DFT results

| compound | space group | method | result |
|---|---|---|---|
| TbPtSn | P-62m, no. 189 | DFT-r2SCAN | density of states at the Fermi level with spin-orbit coupling 0.29 per eV per atom |
| La4IrTe3 | P2/c, no. 13 | r²SCAN+rVV10 | density of states at the Fermi level with spin-orbit coupling 0.55 per eV per atom |
| Sr3Ca2Au | Immm, no. 71 | DFT-r2SCAN | density of states at the Fermi level with spin-orbit coupling 0.82 per eV per atom |
| BaRh2Sn2 | P4/nmm | DFT-r2SCAN | density of states at the Fermi level with spin-orbit coupling 0.66 per eV per atom |
| Ti3Pd4Au | Pmma, no. 51 | DFT-r2SCAN | density of states at the Fermi level with spin-orbit coupling 0.63 per eV per atom |
| Hf3FeSi3 | C2/m | DFT-r2SCAN | density of states at the Fermi level with spin-orbit coupling 0.40 per eV per atom; cohesive energy E_c including the spin-orbit interaction 6.01 eV per atom |
| VRuAu | P4/nmm, no. 129 | DFT-r2SCAN | density of states at the Fermi level with spin-orbit coupling 0.50 per eV per atom |
| Na3Mn2Te4 | C2/c | r²SCAN+rVV10 | density of states at the Fermi level with spin-orbit coupling 0.11 per eV per atom |
| La2Pt4In3 | Cmce, no. 64 | DFT-r2SCAN | density of states at the Fermi level with spin-orbit coupling 0.48 per eV per atom |
| SrPtAuGa2 | P4/nmm | DFT-r2SCAN | density of states at the Fermi level with spin-orbit coupling 0.48 per eV per atom |
| Sc2HfRh5Si2 | P4/mbm, no. 127 | DFT-r2SCAN | density of states at the Fermi level with spin-orbit coupling 0.35 per eV per atom; cohesive energy E_c including the spin-orbit interaction 6.03 eV per atom |
| FePdPtAg | P4mm, no. 99 | DFT-r2SCAN | density of states at the Fermi level with spin-orbit coupling 0.47 per eV per atom |
| LaY2Pt4 | Immm, no. 71 | DFT-r2SCAN | density of states at the Fermi level with spin-orbit coupling 0.61 per eV per atom; cohesive energy E_c including the spin-orbit interaction 5.88 eV per atom |
| Sc2AsTe | R3m, no. 160 | DFT-r2SCAN | density of states at the Fermi level with spin-orbit coupling 0.58 per eV per atom |
| Sr2Mg3AlSn4 | P-4m2, no. 115 | DFT-r2SCAN | density of states at the Fermi level with spin-orbit coupling 0.20 per eV per atom |
| CaPd6Bi | P4/mmm, no. 123 | DFT-r2SCAN | density of states at the Fermi level with spin-orbit coupling 0.45 per eV per atom |